DFT results

Nb by PBE+rVV10L -> bulk modulus K 176 GPa [expt.: bulk modulus = 171 GPa (isothermal, diamond anvil cell XRD)]